Calculated properties

crystal, space group, functional, result
HfZrMo2O10, P-1, DFT-r2SCAN, Hf–neighbour distance averaged over the 6 closest atoms 2.085 Å
TiHf2TaSe8, C2/m, r2SCAN+D3(BJ), Hf–neighbour distance averaged over the 6 closest atoms 2.645 Å
HfZr2TiSe8, C2/m, HSE06+D3, Hf–neighbour distance averaged over the 6 closest atoms 2.654 Å; Zr–neighbour distance averaged over the 6 closest atoms 2.673 Å
HfZr4SSe9, Cm, r2SCAN+D3(BJ), Hf–neighbour distance averaged over the 6 closest atoms 2.627 Å; Zr–neighbour distance averaged over the 6 closest atoms 2.682 Å
HfWO4, C2/m, DFT-r2SCAN, Hf–neighbour distance averaged over the 6 closest atoms 2.095 Å
Hf2ZrTiSe8, C2/m, HSE06+D3, Hf–neighbour distance averaged over the 6 closest atoms 2.653 Å; Zr–neighbour distance averaged over the 6 closest atoms 2.672 Å
HfZrS4, C2/c, HSE06+D3, Hf–neighbour distance averaged over the 6 closest atoms 2.533 Å
Hf2Zr2P3O, Cmmm, DFT-r2SCAN, Hf–neighbour distance averaged over the 6 closest atoms 2.550 Å
Hf3TiS2Se4Te2, Cm, r2SCAN+D3(BJ), Hf–neighbour distance averaged over the 6 closest atoms 2.683 Å; Ti–neighbour distance averaged over the 6 closest atoms 2.584 Å
Hf3ZrV4C6N2, Pm, DFT-r2SCAN, Hf–neighbour distance averaged over the 6 closest atoms 2.245 Å; Zr–neighbour distance averaged over the 6 closest atoms 2.267 Å
HfZrTi2S8, P-1, HSE06+D3, Hf–neighbour distance averaged over the 6 closest atoms 2.514 Å
KHfO3, C2/m, DFT-HSE06, Hf–neighbour distance averaged over the 6 closest atoms 2.104 Å